| compound | symmetry | system | theory | remark | result |
|---|---|---|---|---|---|
| HfO4Zr | Pc, #7 | (010) surface, 15.1 Å thin film | PBEsol | - | electron affinity (EA) 3.57 eV |
| SiSn | P-6m2, #187 | (0001) surface, 7.0 Å thick hydrogen-passivated film | PBE | - | ionisation energy 4.56 eV |
| ZnSiO3 | C2/m | - | mBJ | - | computed band gap 5.20 eV |
| Cu2Ga2S3Se | I4/mmm, #139 | - | PBEsol | doubtful: the cell and its end members may not have kept one structure | excess enthalpy over a mechanical mixture of P4/mmm CuGaSe2 and P4/mmm CuGaS2 23.05 meV atom⁻¹ |
| BiLa2O2 | I4/mmm, #139 | - | PBE | - | heat of formation -2.72 eV/atom |
| Ga5Mo2 | P4/mbm, #127 | (100) surface, 13.7 Å thin film | PBE | - | surface formation energy 1.44 J/m2 |
| O2V | - | (100) thin film, around 9 angstroms thick, outermost oxygen swapped out for sulfur | PBE | - | average nearest-neighbor distance ⟨d_NN⟩ 1.920 Å; vertical distance between the top and bottom atoms 9.943 Å; substituent–host NN distance in the slab 2.263 Å |
| CaSb2Zn2 | - | (10-11) thin film, around 14 angstroms thick, outermost zinc swapped out for cadmium | PBE | - | computed band gap 0.40 eV |
| Hf6N8TiZr | Fm-3m, #225 | - | WC | doubtful: it includes the strain energy of another functional's geometry | excess enthalpy over a mechanical mixture of Pm-3m Hf3ZrN4 and Pm-3m Hf3TiN4 -2.016 meV atom⁻¹ |
| PtMg2 | Fm-3m | Cd substituting for Mg, 1 in 16 | PET-OMAD-S (machine-learned potential) | - | substitution energy E_sub 0.46 eV |
| Cl6NiRb2Zn | P-3, #147 | Cs_Rb, 1 of 6 replaced | r2SCAN | - | unit cell dimension a 7.049 Å; c-axis lattice parameter 5.958 Å; doped-site bond distance d_avg, averaged over the 12 nearest neighbours 3.625 Å; change in average atomic volume 1.247 % |
| MoO11TaVW | R3m, #160 | - | PBE+D3(BJ) | - | computed band gap 1.34 eV |
| As2In4PSb | Cmmm, #65 | neutral P_i, 32 atoms/cell | PBEsol | - | density of states within about 0.4 eV of the Fermi energy 0.411 states/eV per atom |
| Al5GaP3As3 | Cm | - | PBEsol | - | ρ_calc 3.351 g cm⁻³; average nearest-neighbor distance ⟨d_NN⟩ 2.390 Å; unit cell dimension a 6.817 Å; unit-cell edge length b 11.81 Å; c-axis lattice parameter 6.820 Å; β (conventional cell) 109.5 deg |
| NbO4Ti | Pmn2_1, #31 | - | PBE | - | density of states within about 0.4 eV of the Fermi energy 0.423 states/eV per atom |
| BrCaCl | P2/m, #10 | (110) surface, 14.2 Å thin film | LDA | doubtful: it includes the strain energy of another functional's geometry | surface formation energy 0.40 J/m2 |
| Ga3InSe4 | P3m1, #156 | neutral V_Se (site 4 of 4), relative to the pure elements, supercell of 32 atoms | PBE+D3(BJ) | - | formation energy E_f 1.85 eV |
| HfO8Ti3 | C222, #21 | N_O (site 2 of 3), 1 of 24 replaced | PBEsol | - | substitution energy E_sub 5.07 eV |
| Hf2S3Te3 | - | neutral V_Te (next to 1 S) in a sheet, 32 atoms/cell | PBE | - | vertical distance between the top and bottom atoms 6.842 Å; displacement d_max of the most displaced host atom 0.828 Å |
| Ge2W | I4/mmm, #139 | (100) surface, 5.0 Å thin film | PBE | - | density of states within about 0.2 eV of the Fermi energy 0.490 states/eV per atom |
| AlAs3GaIn | P3m1, #156 | - | PBE | - | heat of formation -0.33 eV/atom |
| Ge6Pb2S3Se5 | - | 2D sheet | LDA | doubtful: the k-points may have missed a band edge, or a crossing of bands | electron affinity (EA) 3.76 eV |
| RuPt | P-6m2 | - | r2SCAN | - | density of states within about 0.4 eV of the Fermi energy 1.360 states/eV per atom |
| F2KNa | R-3m, #166 | (11-20) surface, 8.7 Å thin film | SevenNet-l3i5 (machine-learned potential) | - | surface formation energy 0.42 J/m2 |
| LiAgGa2Te4 | I-4 | - | PBEsol | - | ρ_calc 5.376 g cm⁻³; average nearest-neighbor distance ⟨d_NN⟩ 2.654 Å; unit cell dimension a 6.283 Å; c-axis lattice parameter 11.97 Å; average distance between Ag and its 4 nearest neighbours 2.740 Å; average distance between Li and its 4 nearest neighbours 2.714 Å |
| orthorhombic F2Pb | - | (001) surface, 7.6 Å thin film | HSE06@PBE | - | electron affinity (EA) 1.72 eV |
| MoW5 | Cmmm, #65 | - | LDA | - | density of states within about 0.4 eV of the Fermi energy 0.521 states/eV per atom |
| Mo4S5SeTe2 | P3m1, #156 | neutral V_Mo (site 4 of 4), relative to the pure elements, supercell of 36 atoms | rev-vdW-DF2 | - | formation energy E_f 5.37 eV |
| Ge3O8Si | C2, #5 | - | r2SCAN | - | volume per atom 14.5 Å^3/atom |
| Mo3NbSe8 | Imm2, #44 | W_Mo (site 2 of 2), 1 of 6 replaced | GFN1-xTB (tight binding) | doubtful: the average over energy may be far from the value at the Fermi level itself, and can even change the other way | density of states within about 0.4 eV of the Fermi energy 0.301 states/eV per atom |
| MgO3Ti | - | (0001) thin film, around 9 angstroms thick, outermost magnesium swapped out for germanium | PBE | - | electron affinity (EA) 3.61 eV |
| CdSeTeZn | R3m, #160 | Cu_Cd, 1 of 7 replaced | SevenNet-0 (machine-learned potential) | - | substitution energy E_sub 0.97 eV |